DFT results

According to r2SCAN, CoMn$_2$Se$_4$ (C2/m, monoclinic) has a second-order elastic constant C$_{44}$ of 32.3 GPa, a second-order elastic constant C$_{55}$ of 32.5 GPa, a second-order elastic constant C$_{66}$ of 24.4 GPa, a second-order elastic constant C$_{15}$ of -6.9 GPa, a second-order elastic constant C$_{25}$ of 4.5 GPa and a second-order elastic constant C$_{35}$ of 1.4 GPa.

According to r2SCAN, La$_5$Pt$_2$In (I4/mcm, tetragonal) has a second-order elastic constant C$_{11}$ of 66.9 GPa, a second-order elastic constant C$_{12}$ of 55.6 GPa, a second-order elastic constant C$_{13}$ of 35.8 GPa, a second-order elastic constant C$_{33}$ of 58.3 GPa, a second-order elastic constant C$_{44}$ of 15.5 GPa and a second-order elastic constant C$_{66}$ of 16.3 GPa.